DFT results

MACE-MPA-0 (machine-learned potential) run on MoPt₇ in I4/mmm, no. 139 finished: stiffness matrix element C44 = 91.60 GPa, Hill-averaged Poisson ratio = 0.360, v_L (polycrystal) = 4.365 km/s, isotropic aggregate V_S = 2.039 km/s, elastic-constant Debye temperature T_D = 273.4 K
PET-MAD-S 1.6 (machine-learned potential) run on Be₄CdTe₅ in P3m1, no. 156 finished: stiffness matrix element C44 = 24.98 GPa, Hill-averaged Poisson ratio = 0.252, v_L (polycrystal) = 4.125 km/s, isotropic aggregate V_S = 2.377 km/s, elastic-constant Debye temperature T_D = 268.9 K
MACE-MPA-0 (machine-learned potential) run on Eu₂In₆Cd in P-3m1, no. 164 finished: stiffness matrix element C44 = 12.62 GPa, Hill-averaged Poisson ratio = 0.344, v_L (polycrystal) = 2.740 km/s, isotropic aggregate V_S = 1.337 km/s, elastic-constant Debye temperature T_D = 147.9 K
PET-OMat-S (machine-learned potential) run on AlFeNi₂C in P4/mmm, no. 123 finished: stiffness matrix element C44 = 82.21 GPa, Hill-averaged Poisson ratio = 0.305, v_L (polycrystal) = 7.051 km/s, isotropic aggregate V_S = 3.733 km/s, elastic-constant Debye temperature T_D = 566.1 K
DFT-PBEsol run on Y₂Pb in P4/nmm, no. 129 finished: stiffness matrix element C44 = 31.70 GPa, Hill-averaged Poisson ratio = 0.244, v_L (polycrystal) = 3.784 km/s, isotropic aggregate V_S = 2.201 km/s, elastic-constant Debye temperature T_D = 237.7 K
PET-MAD-S 1.6 (machine-learned potential) run on BaIrGe in P4/nmm, no. 129 finished: stiffness matrix element C44 = 4.35 GPa, Hill-averaged Poisson ratio = 0.269
PET-OMat-S (machine-learned potential) run on V₂Fe in I4/mmm, no. 139 finished: stiffness matrix element C44 = 85.01 GPa, Hill-averaged Poisson ratio = 0.327, v_L (polycrystal) = 6.519 km/s, isotropic aggregate V_S = 3.306 km/s, elastic-constant Debye temperature T_D = 477.8 K
PET-OMat-S (machine-learned potential) run on RuCo4Ni5 in P3m1 finished: stiffness matrix element C44 = 72.33 GPa, Hill-averaged Poisson ratio = 0.299, v_L (polycrystal) = 5.758 km/s, isotropic aggregate V_S = 3.081 km/s, elastic-constant Debye temperature T_D = 457.7 K
PET-OMat-S+D3(BJ) (machine-learned potential) run on Mg₄Zn₂S₃Te₃ in P3m1, no. 156 finished: stiffness matrix element C44 = 10.29 GPa, Hill-averaged Poisson ratio = 0.359, v_L (polycrystal) = 4.370 km/s, isotropic aggregate V_S = 2.049 km/s, elastic-constant Debye temperature T_D = 232.1 K
MACE-MPA-0 (machine-learned potential) run on MnCoPd₂Pt₈ in I4mm, no. 107 finished: stiffness matrix element C44 = 80.65 GPa, Hill-averaged Poisson ratio = 0.364, v_L (polycrystal) = 4.230 km/s, isotropic aggregate V_S = 1.956 km/s, elastic-constant Debye temperature T_D = 264.9 K
PET-OMat-S (machine-learned potential) run on SnSi₇C₂Ge₆ in R3m, no. 160 finished: stiffness matrix element C44 = 48.09 GPa, Hill-averaged Poisson ratio = 0.235, calculated Vickers hardness (empirical relation) = 7.766 GPa, v_L (polycrystal) = 6.025 km/s, isotropic aggregate V_S = 3.547 km/s, elastic-constant Debye temperature T_D = 433.5 K
EAM (force field) run on TaCo₃ in P6₃/mmc, no. 194 finished: stiffness matrix element C44 = 71.20 GPa, Hill-averaged Poisson ratio = 0.346, v_L (polycrystal) = 5.248 km/s, isotropic aggregate V_S = 2.544 km/s, elastic-constant Debye temperature T_D = 369.4 K
SevenNet-0 (machine-learned potential) run on BaLa5Se8 in I-4, on the lattice of BaLa5S8 finished: stiffness matrix element C44 = 26.15 GPa, Hill-averaged Poisson ratio = 0.357, v_L (polycrystal) = 4.553 km/s, isotropic aggregate V_S = 2.149 km/s, elastic-constant Debye temperature T_D = 246.6 K
PET-OMat-S (machine-learned potential) run on NiPtCuAl₅ in P4mm, no. 99 finished: stiffness matrix element C44 = 24.78 GPa, Hill-averaged Poisson ratio = 0.389, v_L (polycrystal) = 4.818 km/s, isotropic aggregate V_S = 2.055 km/s, elastic-constant Debye temperature T_D = 285.9 K
PET-OMAD-S (machine-learned potential) run on SnCd₆S₃Se₄ in R3m, no. 160 finished: stiffness matrix element C44 = 34.46 GPa, Hill-averaged Poisson ratio = 0.316, v_L (polycrystal) = 4.051 km/s, isotropic aggregate V_S = 2.100 km/s, elastic-constant Debye temperature T_D = 250.8 K
SevenNet-0 (machine-learned potential) run on NbIr₈ in I4/mmm, no. 139 finished: stiffness matrix element C44 = 71.71 GPa, Hill-averaged Poisson ratio = 0.407, v_L (polycrystal) = 4.490 km/s, isotropic aggregate V_S = 1.776 km/s, elastic-constant Debye temperature T_D = 243.7 K
DFT-r2SCAN run on Ni4Au3 in I4/mmm (remark: doubtful) finished: stiffness matrix element C44 = 58.15 GPa, Hill-averaged Poisson ratio = 0.390, v_L (polycrystal) = 3.992 km/s, isotropic aggregate V_S = 1.697 km/s, elastic-constant Debye temperature T_D = 239.3 K
Stillinger-Weber (force field) run on HgZn3STe3 in R3m finished: stiffness matrix element C44 = 20.66 GPa, Hill-averaged Poisson ratio = 0.344, v_L (polycrystal) = 3.868 km/s, isotropic aggregate V_S = 1.887 km/s, elastic-constant Debye temperature T_D = 210.1 K
DFT-PBEsol run on CdLa2MnO6 in R-3 finished: stiffness matrix element C44 = 24.42 GPa, maximum site-projected spin moment = 2.508 μB, Hill-averaged Poisson ratio = 0.389, v_L (polycrystal) = 5.212 km/s, isotropic aggregate V_S = 2.226 km/s, elastic-constant Debye temperature T_D = 321.2 K
MACE-MPA-0+D3(BJ) (machine-learned potential) run on Cs₃ReO₄ in I-42m, no. 121 (remark: doubtful: it relaxed to a cell whose proportions differ from the given one's by over 8%) finished: stiffness matrix element C44 = 8.95 GPa, Hill-averaged Poisson ratio = 0.372, v_L (polycrystal) = 2.679 km/s, isotropic aggregate V_S = 1.208 km/s, elastic-constant Debye temperature T_D = 141.4 K
DFT-PBEsol run on Ti₆Y₂N in P-3m1, no. 164 finished: stiffness matrix element C44 = 46.73 GPa, Hill-averaged Poisson ratio = 0.327, v_L (polycrystal) = 5.098 km/s, isotropic aggregate V_S = 2.585 km/s, elastic-constant Debye temperature T_D = 328.0 K
MACE-MPA-0 (machine-learned potential) run on Mg₇Cd in P-6m2, no. 187 finished: stiffness matrix element C44 = 17.86 GPa, Hill-averaged Poisson ratio = 0.293, v_L (polycrystal) = 4.894 km/s, isotropic aggregate V_S = 2.647 km/s, elastic-constant Debye temperature T_D = 311.9 K
SevenNet-l3i5 (machine-learned potential) run on In₃Ga₄P₄As₃ in R3m, no. 160 finished: stiffness matrix element C44 = 29.21 GPa, Hill-averaged Poisson ratio = 0.264, calculated Vickers hardness (empirical relation) = 4.889 GPa, v_L (polycrystal) = 4.630 km/s, isotropic aggregate V_S = 2.622 km/s, elastic-constant Debye temperature T_D = 298.9 K
PET-OMat-S (machine-learned potential) run on Ba2AgAl in R3m finished: stiffness matrix element C44 = 8.49 GPa, Hill-averaged Poisson ratio = 0.344, v_L (polycrystal) = 2.885 km/s, isotropic aggregate V_S = 1.408 km/s, elastic-constant Debye temperature T_D = 134.5 K
PET-OMat-S (machine-learned potential) run on BaMnAlIn₂ in P4/mmm, no. 123 finished: stiffness matrix element C44 = 24.31 GPa, Hill-averaged Poisson ratio = 0.205, v_L (polycrystal) = 4.037 km/s, isotropic aggregate V_S = 2.460 km/s, elastic-constant Debye temperature T_D = 275.2 K
PET-OMAD-S (machine-learned potential) run on Nb2SiC in P63/mmc finished: stiffness matrix element C44 = 172.8 GPa, Hill-averaged Poisson ratio = 0.276, v_L (polycrystal) = 7.024 km/s, isotropic aggregate V_S = 3.909 km/s, elastic-constant Debye temperature T_D = 541.5 K
DFT-PBEsol run on Ag₈Ga in I4/mmm, no. 139 finished: stiffness matrix element C44 = 45.33 GPa, Hill-averaged Poisson ratio = 0.386, v_L (polycrystal) = 3.856 km/s, isotropic aggregate V_S = 1.664 km/s, elastic-constant Debye temperature T_D = 219.7 K
PET-MAD-S 1.6 (machine-learned potential) run on Ti₄N₃ in R-3m, no. 166 finished: stiffness matrix element C44 = 99.25 GPa, Hill-averaged Poisson ratio = 0.263, v_L (polycrystal) = 8.416 km/s, isotropic aggregate V_S = 4.770 km/s, elastic-constant Debye temperature T_D = 715.7 K
PET-OMat-S (machine-learned potential) run on Sc₄MnPd₂Zn in R-3m, no. 166 finished: stiffness matrix element C44 = 32.06 GPa, Hill-averaged Poisson ratio = 0.329, v_L (polycrystal) = 4.695 km/s, isotropic aggregate V_S = 2.372 km/s, elastic-constant Debye temperature T_D = 303.9 K
PET-OMat-S (machine-learned potential) run on GdAlH₆ in R-3m, no. 166 finished: stiffness matrix element C44 = 32.05 GPa, Hill-averaged Poisson ratio = 0.214, v_L (polycrystal) = 5.382 km/s, isotropic aggregate V_S = 3.247 km/s, elastic-constant Debye temperature T_D = 518.9 K
PET-OMat-S (machine-learned potential) run on Sc₂CrNi₉ in P4/mmm, no. 123 finished: stiffness matrix element C44 = 100.4 GPa, Hill-averaged Poisson ratio = 0.285, v_L (polycrystal) = 5.844 km/s, isotropic aggregate V_S = 3.203 km/s, elastic-constant Debye temperature T_D = 463.3 K
SevenNet-l3i5 (machine-learned potential) run on Sn₃NO₄F₃ in R3, no. 146 finished: stiffness matrix element C44 = 4.00 GPa, Hill-averaged Poisson ratio = 0.361, v_L (polycrystal) = 1.879 km/s, isotropic aggregate V_S = 0.875 km/s, elastic-constant Debye temperature T_D = 110.8 K